Task: estimate the GFN1-xTB (tight binding) result for monoclinic Al4P2AsSb (Cm).
Answer: Debye temperature derived from elastic moduli 347.8 K